WC predicts that Ag1 Al6 Co1 Cu2 (P3m1) ([1-100]–[11-20] shear strain: +4.5%) has a calculated band-gap energy of 0.00 eV.